{"compound": "gadolinium pyrosilicate", "space_group": "Pnma", "system": "neutral silicon monovacancy (VSi), Si-rich limit", "method": "r²SCAN", "formation energy [eV]": 12.24}
{"compound": "Hg2SnSiAs4", "space_group": "I-4", "system": "neutral tin monovacancy (VSn), Sn-rich limit", "method": "r²SCAN+rVV10", "formation energy [eV]": 3.07}
{"compound": "NiCoO3", "space_group": "R-3", "system": "neutral O vacancy, O-rich", "method": "r²SCAN", "formation energy [eV]": 2.94}
{"compound": "NaSbBr4", "space_group": "C2/c", "system": "neutral Br vacancy, Br-rich", "method": "r²SCAN+rVV10", "formation energy [eV]": 2.07}
{"compound": "LaNb7O12", "space_group": "P21/c", "system": "neutral niobium monovacancy (VNb), Nb-rich limit", "method": "r²SCAN", "formation energy [eV]": 3.33}
{"compound": "manganese(II) titanate-II", "system": "neutral titanium monovacancy (VTi), Ti-rich limit", "method": "r²SCAN+U", "formation energy [eV]": 9.00}
{"compound": "Mn4Fe3Al", "space_group": "Immm", "system": "neutral manganese monovacancy (VMn), Mn-rich limit", "method": "r²SCAN", "formation energy [eV]": 1.77}
{"compound": "Bi4GeSe7", "space_group": "P-3m1", "system": "neutral selenium monovacancy (VSe), Se-rich limit", "method": "HSE06+D3", "formation energy [eV]": 1.93}